Computed values

Formula & Symmetry & System & Method & Result \\
\hline
rhombohedral Sc$_{4}$RhPt$_{2}$Ga & R$\bar{3}$m & - & MACE-MPA-0 (machine-learned potential) & c$_{44}$ 37.79 GPa; Voigt-Reuss-Hill Poisson ratio ν$_{VRH}$ 0.336; polycrystalline longitudinal sound velocity 4.467 km s⁻¹; polycrystalline shear wave velocity 2.218 km s⁻¹; Debye temperature from elastic wave velocities 283.4 K \\
HfW4Se5Te5 & P3m1 & - & vdW-DF-cx & electronic density of states near the Fermi level (within about 0.4 eV) 0.528 states/eV per atom \\
orthorhombic Ca$_{2}$In & Cmc2$_{1}$ & - & PBEsol & ΔE$_{f}$ -0.28 eV per atom \\
monoclinic CuBiO$_{2}$ & P2$_{1}$/m & -2.25% equibiaxial strain in (001) & PET-OMAD-S (machine-learned potential) & volume 15.7 A^3/atom \\
Pt7Ge4 & Imm2 & on the lattice of Ni7Ge4 & PBEsol & electronic density of states near the Fermi level (within about 0.4 eV) 0.303 states/eV per atom \\
tetragonal Hf$_{2}$NbGa$_{2}$ & P4/mbm & same cell size and shape as Ta$_{2}$NbGa$_{2}$ & PBEsol & bulk modulus B$_{0}$ 212 GPa \\
CdZn3Se3Te & R3m & on the lattice of MgZn3Se3Te & SOGGA & calculated direct band gap 0.505 eV \\
triclinic C$_{16}$H$_{20}$S$_{2}$ & P$\bar{1}$ & under an applied pressure of 4 GPa & r2SCAN+D3(BJ)-ATM & volume 7.7 A^3/atom \\